{"formula": "Cs2SiSe3", "sg": "C2/m, no. 12", "xc": "r²SCAN+rVV10", "calculated band gap [eV]": 2.5}